intergranular diffusion of In along the Σ5 (310)[001] symmetrical tilt boundary in fcc Rh was studied in RPBE (remark: the same calculation in r2SCAN missed its lab check), where its substitutional In energy relative to the most stable In site there equals 0.00 eV, its excess energy of the In_Rh–V_Rh defect complex over the most favorable In state there equals 0.86 eV and its energy difference between the In interstitial or interstitialcy and the most stable state of In there equals 0.85 eV.

The recoil ejection of HfF3 from the surface of fluorinated monoclinic HfO2(001), with 7.6 bridging F per nm², then modified (added HF: 0.9 per nm²) (HfF₃ kicked as a unit along the outward surface normal, shared ligands included, bound by 4 Hf-O and 2 F-Hf bonds, Hf 1.74 Å below the topmost atom, 1.06 nm² supercell, T = 0 K) was studied in r2SCAN, where its mean partial charge from Bader analysis on the oxygen attached to it before momentum transfer equals -1.33 e.

Within PBE0-D3(BJ) on r2SCAN+rVV10 geometries, the reaction Ga-O + H2 → Ga-H + H-O of one molecule with one Ga-O bond in Ga₂O₃ (amorphous) (local geometry of one site selected for a low transition state: Ga–O 1.79 Å, Ga–O–Ga 103°, 4 O nearest neighbours at the attacked Ga, 2 Ga at the leaving O) (remark: barely checked against measurements; a learned potential made the glass; other bonds change too; probably about 0.2 eV too low, to judge by coupled cluster on molecules; the search is unsure in glasses with a metal; reducing the cations instead may be far more favourable; includes a lasting rearrangement of the glass) is found to have an energy of the activated complex relative to the free gas and the bare glass of 0.40 eV.

Within HSE06 ΔSCF on r2SCAN+rVV10 geometries, a surface Al atom (bonded to 5 O, and to S of the adsorbate; 0.2 Å below the adsorbate-free surface's top heavy atom) beside intact adsorbed EtSH on clean (11̄02)-oriented α-Al₂O₃ surface (surface concentration Γ = 0.82 nm⁻²) (remark: its lab check passed, but had no case like this; its calibration, in a metal, may not carry over; at best metastable, as a reacted form is lower) is found to have an E_B(Al 2p3/2) (adsorbate-free surface E_vac = 0, calibrated to one experimental line) of 79.07 eV.